According to r2SCAN meta-GGA, CeNaS4Si [P21/m] has a heat of formation of -1.6 eV/atom.
According to r2SCAN meta-GGA, Al3O2Y9 [P-3m1] has a heat of formation of -1.1 eV/atom.
At the r2SCAN meta-GGA level, UTl3 [Pm-3m] shows a heat of formation of 0.0 eV/atom. Experimentally, it has a formation enthalpy of -60.2 kJ/mol (AuCu3 type, 298 K, dynamic differential calorimetry).
According to r2SCAN meta-GGA, Ru5Ti6W [Immm] has a heat of formation of -0.7 eV/atom.
According to r²SCAN+rVV10, AsLa8S3Te4 [R-3m] has a heat of formation of -2.1 eV/atom.
At the r2SCAN meta-GGA level, BiK3O3 [I-43m] shows a heat of formation of -1.5 eV/atom.
According to r2SCAN meta-GGA, Au7Ga3 [P63mc] has a heat of formation of -0.1 eV/atom.
According to r2SCAN meta-GGA, diopside (calcium magnesium metasilicate) has a heat of formation of -3.2 eV/atom. When CaMgSi2O6 (C2/c) is measured, the formation enthalpy is -3200.6 kJ/mol (diopside, 298 K).
According to r²SCAN+rVV10, Cs3I8In3Sr [R-3m] has a heat of formation of -1.3 eV/atom.
According to r²SCAN+rVV10, Ag3Ru(NH3)6(CN)6·2H2O [P-1] has a heat of formation of -0.2 eV/atom.
According to r2SCAN meta-GGA, erbium orthovanadate (ErVO4) [I41/a] has a heat of formation of -3.3 eV/atom.
According to r2SCAN meta-GGA, Ba2O12Os3Pb [Cm] has a heat of formation of -1.6 eV/atom.
At the r²SCAN+rVV10 level, C21H14BrFO2S [P-1] shows a heat of formation of -0.1 eV/atom.
At the r²SCAN+rVV10 level, Ca2CeS6Tl3 [C2/m] shows a heat of formation of -1.4 eV/atom.
According to r2SCAN meta-GGA, Ca2PdSn3 [Cm] has a heat of formation of -0.7 eV/atom.
According to r2SCAN meta-GGA, NbSTa [P4/nmm] has a heat of formation of -0.8 eV/atom.